Calculated properties

When BaPd2SbSn [P4/nmm] is calculated with MS-PBEl (remark: doubtful), the density of states within about 0.2 eV of the Fermi level is 0.476 states/eV per atom.
When neutral F at an interstitial site in Bi2Cs3K2Rb [P3m1] (32-atom supercell, referenced to the pure elements) is calculated with DFT-HSE06 (remark: doubtful: it includes the strain energy of another functional's geometry), the formation energy is -4.3 eV.
When Ga substituting for Si in PuRh2Si2 [I4/mmm] (1 in 10) is calculated with DFT-HSE06 (remark: not the ground state), the density of states within about 0.4 eV of the Fermi level is 0.322 states/eV per atom, the spin polarisation near the Fermi level is 5.63 %, the net spin moment of the cell is 26.41 μB and the largest spin moment on one atom is 4.855 μB.
When a neutral Si vacancy in ScCu6Si2 [P4/mmm] (36-atom cell, from the pure elements) is calculated with DFT-PBEsol, the formation energy is 1.7 eV.
We ran MS1 on Au3Pd4Ta2(100) [C2/m] (thickness t = 8.4 Å) and found that its work function is 4.0 eV.
We ran DFT (LDA) on Br substituting for Te (site 2 of 7) in HfPd3Te7Se [P3m1] (1 in 21) and found that its density of states within about 0.4 eV of the Fermi level is 0.437 states/eV per atom.
When a neutral In vacancy defect (site 2 of 2) in AlInN3Sc [P2/m] (supercell size: 48 atoms) is calculated with rMS-RPBEl, the largest spin moment on one atom is 0.080 μB.
We ran DFT (LDA) on Ca incorporated on the Cu sublattice in chalcopyrite copper indium disulfide [I-42d] (substituted fraction x = 1/8) (remark: doubtful: it includes the strain energy of another functional's geometry) and found that its substitution energy is -1.7 eV.